First-principles data

Within r²SCAN+rVV10, Cs2ThBr4Cl2 (C2/m) is found to have a shortest Th–Cl bond length of 2.67 angstrom, a shortest Th–Br bond length of 2.84 angstrom and a shortest Cs–Cl bond length of 3.67 angstrom.
Within r²SCAN+rVV10, TlBaBr3 (Cmcm) is found to have a shortest Ba–Br bond length of 3.16 angstrom and a shortest Tl–Br bond length of 3.25 angstrom.
Sr2Pd (Pnma) was studied in r2SCAN meta-GGA, where its shortest Sr–Pd bond length equals 3.11 angstrom.
Within r2SCAN meta-GGA, Y4RuPd3 (P4/mmm) is found to have a shortest Y–Ru bond length of 2.95 angstrom and a shortest Y–Pd bond length of 3.00 angstrom.
Within r2SCAN meta-GGA, Mg2WCo5B2 (P4/mbm) is found to have a shortest Co–B bond length of 2.02 angstrom, a shortest W–Co bond length of 2.51 angstrom and a shortest Mg–B bond length of 2.59 angstrom.
Within r²SCAN+U, NiScGaO4 (Imma) is found to have a shortest Ga–O bond length of 1.87 angstrom, a shortest Ni–O bond length of 2.08 angstrom and a shortest Sc–O bond length of 2.09 angstrom.
HfVCo (Imma) was studied in r2SCAN meta-GGA, where its V–V nearest-neighbor distance equals 2.43 angstrom, its shortest V–Co bond length equals 2.49 angstrom and its shortest Hf–Co bond length equals 2.88 angstrom.
GeSCl (Cm) was studied in r²SCAN+rVV10, where its shortest Ge–Cl bond length equals 2.14 angstrom and its shortest Ge–S bond length equals 2.22 angstrom.
CsNpF6 (R-3) was studied in r²SCAN+U, where its shortest Np–F bond length equals 2.07 angstrom and its shortest Cs–F bond length equals 3.10 angstrom.
NaTl2WF6 (C2/m) was studied in r²SCAN+U, where its shortest W–F bond length equals 2.08 angstrom, its shortest Na–F bond length equals 2.24 angstrom and its shortest Tl–F bond length equals 2.96 angstrom.
VCo2Pt8 (C2/m) was studied in r2SCAN meta-GGA, where its shortest Co–Pt bond length equals 2.65 angstrom, its Pt–Pt nearest-neighbor distance equals 2.68 angstrom and its shortest V–Pt bond length equals 2.72 angstrom.
Within r2SCAN meta-GGA, Ti8Mo2Ir (C2/m) is found to have a shortest Ti–Mo bond length of 2.50 angstrom and a shortest Ti–Ir bond length of 2.57 angstrom.